First-principles data

r2SCAN meta-GGA predicts that a (001)-oriented tetragonal protactinium tetrachloride surface (I4_1/amd) (11.2 Å film) has a largest on-site spin moment of 1.118 μB.

DFT-LDA predicts that the (100) surface of Cd5S2Se3 (C2) (4.7 Å film) (remark: doubtful: it includes the strain energy of another functional's geometry) has a surface energy γ of 0.64 J/m^2.

DFT (PBEsol) gives a film with its surfaces parallel to the (001) planes of AuAgIn (about 9 Å thick) a N(E) within ~0.2 eV of EF of 0.300 states/eV per atom.

HSE06 hybrid DFT predicts that a Bi(S)^{0} center in a sheet of Bi2S2Se (35-atom cell) (remark: doubtful) has an ionization potential (IP) of 6.40 eV.

HISS+SOC gives HfZr2S3Se3 (R3) a theoretical energy gap of 1.53 eV.

HSE06 hybrid DFT predicts that a (0001)-oriented rhombohedral Fe2Co2Ge surface (R-3m) (4.1 Å film) has a total magnetic moment per atom of 1.97 μB per atom.

r2SCAN meta-GGA predicts that a (100)-oriented tetragonal GaAl2AsSb2 surface (I-4m2) (8.5 Å film) has a surface energy γ of 0.65 J/m^2.

HSE06 hybrid DFT predicts that a Si(Al) center (site 1 of 2) in monoclinic Al2TaNbO8 (Cm) (1 in 8) (remark: doubtful: the cells may be in different spin or electronic states, so their differences needn't come from the stated change) has a theoretical largest energy gap near the Fermi level of 4.327 eV, a total magnetic moment per cell of 0.000 μB and a largest on-site spin moment of 0.220 μB.

rigid-ion Morse (force field) predicts that monoclinic MgZnGeSiO6 (Cc) has a transverse acoustic velocity vT in polycrystalline form of 3.409 km/s and a ΘD (elastic) of 496.2 K.

r2SCAN meta-GGA predicts that SnGeSi2O8 (P1) has a V/N of 16.4 Å³/atom.

HSE06 hybrid DFT predicts that the (11-20) surface of CuGePSe (R3m) (5.8 Å film) has a N(E) within ~0.2 eV of EF of 0.307 states/eV per atom.

HSE06 hybrid DFT gives Se substituting for Sb in Ga4NP2Sb (Pmm2) (1 in 4) a N(E) within ~0.4 eV of EF of 0.106 states/eV per atom.